gaseous WF2Cl2, name: dichlorodifluorotungsten; r2SCAN-D4//ωB97X-D3(BJ); singlet–triplet electronic energy gap (ES − ET) 0.10 eV
TiCl4 adsorbed on a bare InP(110) slab, non-dissociative adsorption, θ = 0.68 nm⁻²; r2SCAN+rVV10; net Bader charge of the adsorbate -0.45 e; adsorption-induced change in vacuum level, ΔE_vac 0.47 eV
a-In-Zn-O (cation ratio In:Zn = 5:1), 10 non-hydroxyl O atoms (those within 4 Å of the defect) at interstitial H (charge +1; as a hydroxyl; nearest metals In at 2.4 Å, In at 2.5 Å, In at 2.6 Å, In at 2.8 Å and In at 3.3 Å); r2SCAN (remark: not checked against measurements; a learned potential made the glass; without the cell's charged background, about 0.2 eV higher per unit of positive charge); initial-state ⟨EB(defect) − EB(no defect)⟩ for the O 1s level of the same atoms 0.07 eV
β-N4Si3 (space group P63/m), gallium incorporated on the silicon sublattice, M_tot = 1 μ_B at q = 0, M_tot = 0 μ_B at q = -1; DD-r2SCAN; trap level Et − Ev (0/-) 1.20 eV; trap depth Ec − Et (0/-) 5.75 eV